Computed values

Q: What does CHGNet 0.3.0 (machine-learned potential) give for Mn2CoAl [F-43m] (under +4.5% shear between [110] and [001])?
A: The softest optical mode frequency at q = 0 (negative if unstable) is 139.4 1/cm.